Computed values

- Nb$_{4}$Cr$_{3}$Cu$_{3}$ (Cm, #8): DFT (r2SCAN) total magnetic moment per atom 0.00 μB/atom
- Ba$_{2}$PdMoTe$_{4}$ (P1, #1): DFT (r2SCAN) atomic volume 33.7 Å³/atom
- TiVO$_{3}$ (R3c, #161): r²SCAN+U total magnetic moment per atom 0.00 μB/atom
- La$_{3}$Cu$_{2}$O$_{7}$ (Cmcm, #63): r²SCAN+U calculated direct band gap 1.04 eV
- Au$_{2}$GaSi$_{2}$ (P2$_{1}$/m, #11): DFT (r2SCAN) energy relative to competing phases 11 meV per atom
- BaCdPF (P4/nmm, #129): DFT (r2SCAN) total magnetic moment per atom 0.00 μB/atom
- MnRu (Pm-3m, #221), (100) surface plane: DFT (r2SCAN) surface energy γ 2.46 J/m²
- Li$_{2}$IrTeSe$_{5}$ (P-1, #2): hybrid DFT (HSE06) ρ 6.03 g/cm3